Pb2GeSn (P3m1) by r²SCAN → lowest optical phonon at the zone centre (negative if imaginary) 20.26 cm⁻¹
LiTlZrF6 (#149), ε_biax = -1.5% in the (0001) plane by GGA-PBEsol → static permittivity 9.7